Formula  System  Functional  Remark  Initial-state ΔBE(O 1s) vs. the O mean in the defect-free film [eV]  ΔEB(O 1s, initial state) with respect to the same site in the defect-free cell [eV]
InGaZnO4 in the amorphous phase  O atom (bonded to 1 In, 1 Ga and 2 Zn; 3.02 Å from the defect) at an O vacancy (charge 0; the missing O was bonded to 1 Ga and 3 Zn; nearest metals Ga at 1.5 Å, Zn at 1.5 Å, Zn at 2.6 Å, Zn at 2.7 Å and Ga at 3.6 Å)  DFT (r2SCAN)  not checked against measurements; a learned potential made the glass; with the core hole its sign may differ  0.98  -0.15